Calculated properties

Task: estimate the DFT (r2SCAN) result for Cd substituting for In (next to 2 As and 2 P) in In2Ga4P3As3 in P1 (1 in 4).
Answer: length of lattice vector a 3.933 Å, unit cell dimension b 6.678 Å, c lattice constant 10.75 Å, mean distance between the dopant and its 4 nearest neighbours 2.551 Å and ΔV/V (per-atom volumes) -0.614 %

Q: What does DFT (PBEsol) give for a (1 1 0)-oriented CdHgTe2 surface in I-42d, tetragonal (film 9.2 angstroms in thickness)?
A: The calculated energy gap is 0.98 eV.

Q: What does hybrid DFT (HSE06) give for a (1 1 0)-oriented La4HfAs5 surface in I4, tetragonal (film 13.3 angstroms in thickness)?
A: The workfunction is 2.64 eV.

Q: What does PBEsol+SOC give for neutral V_Ga (site 1 of 6) in Ga6N4PAs in P3m1, trigonal (periodic cell with 36 atoms) (remark: doubtful: the moment doesn't fit the electron count, so bands are partly filled on this k-mesh)?
A: The cell spin magnetic moment is 1.762 μB, the highest spin moment of any atom is 0.328 μB and the max. abs. orbital moment on a single atom is 0.000 μB.

Q: What does DFT (PBEsol) give for neutral V_Ni (site 4 of 5) in PtNi5GeSi5 in Pm, monoclinic (24-atom supercell, elemental reference states)?
A: The defect formation enthalpy ΔHf is 1.58 eV.

Q: What does DFT (r2SCAN) give for Co_Rh in TiIr6Rh in Fm-3m, cubic (substituted fraction x = 1/4) (remark: doubtful)?
A: The energy of substitution is 0.34 eV.

Q: What does hybrid DFT (HSE06) give for HfTaNb2C4 in R3m?
A: The electronic density of states near the Fermi level (within about 0.2 eV) is 0.248 states/eV per atom.

Q: What does DFT (r2SCAN) give for Re_Ta in CsB2TaO6 in Pmn21, orthorhombic (substituted fraction x = 1/4) (remark: doubtful)?
A: The highest spin moment of any atom is 1.012 μB.

Q: What does DFT (PBEsol) give for neutral As_Ga in GaAl3N2As2 in P3m1, trigonal (periodic cell with 32 atoms)?
A: The electronic density of states near the Fermi level (within about 0.4 eV) is 0.180 states/eV per atom.

Q: What does HISS give for a (0 0 1)-oriented IrAg2Zn8 surface in Immm, orthorhombic (film 11.3 angstroms in thickness)?
A: The calculated energy gap is 0.00 eV.

Q: What does DFT (r2SCAN) give for neutral Sn_i in NiSn2 in Fm-3m, cubic (periodic cell with 24 atoms)?
A: The maximum displacement of a host atom from its unrelaxed position is 2.153 Å.

Task: estimate the SevenNet-0 (machine-learned potential) result for BaMgAsH in P3m1, trigonal.
Answer: C44 20.49 GPa, Hill-averaged Poisson ratio 0.271, longitudinal wave speed cL in a polycrystal 3.750 km s⁻¹, transverse wave speed cT in a polycrystalline solid 2.102 km s⁻¹ and elastic Debye temperature θD 244.5 K

Q: What does hybrid DFT (HSE06) give for a (11-20)-oriented AuCoS2 surface in P63/mmc, hexagonal (film 8.3 angstroms in thickness)?
A: The calculated energy gap is 1.14 eV.

Q: What does hybrid DFT (HSE06) give for a (0 0 1)-oriented ScNi2Ge3 surface in I4/mmm, tetragonal (film 11.9 angstroms in thickness)?
A: The calculated energy gap is 0.00 eV.

Q: What does DFT (PBEsol) give for Hf4ZrRh in P4/mmm, tetragonal?
A: The formation energy is -0.29 eV per atom.

Q: What does r²SCAN+rVV10 give for Pb_Al (site 2 of 5) in GaAl5As4Sb2 in P3m1, trigonal (substituted fraction x = 1/20) (remark: doubtful: the moment doesn't fit the electron count, so bands are partly filled on this k-mesh)?
A: The calculated electronic gap between occupied and empty levels is 0.000 eV.